Computed values

Within DFT (PBEsol), RuNi2Ga3 (No. 123) is found to have a formation enthalpy of -0.39 eV atom⁻¹.
Within optB88-vdW, AlPGeS (No. 156) is found to have a lowest zone-center optical phonon frequency (negative if imaginary) of 81.42 cm^-1.
Within r2SCAN meta-GGA, PdNi2Sn4 (No. 166) (pressurized to 12 GPa) is found to have a lowest zone-center optical phonon frequency (negative if imaginary) of 95.66 cm^-1.
ZrRuSe (No. 216) was studied in r2SCAN meta-GGA, where its V/N equals 18.7 Å3/atom.
Within r2SCAN meta-GGA, Mg3CdS4 (P-43m) is found to have a lowest zone-center optical phonon frequency (negative if imaginary) of 82.86 cm^-1, an orientation-averaged phonon thermal conductivity at 300 K of 12.53 W/m-K and a Tr(κ_L)/3 at 300 K with zero isotopic mass variance of 12.98 W/m-K.
Ru5Pt (No. 187) was studied in MACE-MPA-0 (machine-learned potential) (remark: without LO-TO splitting), where its highest phonon wavenumber at q = 0 (without LO–TO splitting) equals 221 cm^-1.
When unstrained AgGaS2 (chalcopyrite, I-42d) is measured, a = 5.754, c = 10.3 Å. Within HSE06 hybrid DFT, chalcopyrite AgGaS2 (I-42d) (+3% biaxial strain in the (110) plane) (remark: doubtful: two programs disagree under PBEsol) is found to have a lattice parameter c of 10.78 Å.
AuAsS2 (No. 6) (in the unit cell of AuPS2) was studied in HSE06+D3, where its calculated E_gap equals 1.06 eV.
Rb2CaCl2I2 (No. 139) ((001) plane strained biaxially by +2%, remaining dimensions unchanged) was studied in GLLB-SC, where its calculated direct band gap equals 7.653 eV.
In experiments on unstrained CdO (cubic, Fm-3m), the density is 8150 kg/m³ (298 K). cadmium oxide (No. 87) (+1.2% uniaxial deformation along [100]) was studied in HSE06 hybrid DFT, where its lattice parameter c equals 3.739 Å, its mass per unit volume equals 5.505 g/cm^3, its ⟨d_NN⟩ equals 2.124 Å, its min. Cd–1NN distance equals 2.122 Å, its distance from Cd to its farthest first-shell neighbor equals 2.234 Å and its ⟨ε_⊥⟩ equals -0.528 %.
When unstrained SrMoO4 (I41/a) is measured, the static permittivity is 9.49 (ceramic, microwave frequency). Within r2SCAN meta-GGA, tetragonal strontium molybdate ((100) plane strained biaxially by +1.5%) is found to have a static k value of 9.4.
Within DFT (PBEsol), Nb2S5 (No. 12) is found to have a V/N of 29.2 Å3/atom.
Within r2SCAN meta-GGA, TiRh4Zn2Ge (No. 123) is found to have a DOS near E_F (about ±0.2 eV) of 0.284 states/eV per atom.
ScCoIr2B2 (No. 66) ((010) plane strained biaxially by -1%) was studied in DFT (PBEsol) (remark: without LO-TO splitting), where its highest phonon wavenumber at q = 0 (without LO–TO splitting) equals 848 cm^-1.
Within HSEsol, Y2SiS (No. 123) (in the unit cell of Y2SiSe) is found to have a DOS near E_F (about ±0.2 eV) of 0.139 states/eV per atom.
Zn3S2Te (No. 119) was studied in DFT (PBEsol), where its lowest zone-center optical phonon frequency (negative if imaginary) equals 58.68 cm^-1.